{"formula": "TiW₂O₈", "sg": "P2/c, no. 13", "xc": "DFT-HSE06", "calculated minimum vertical gap between the valence and conduction bands [eV]": 3.87, "calculated Eg^SOC [eV]": 3.71, "ρ [g/cc]": 7.01, "ΔE vs. competing phases [meV per atom]": 105}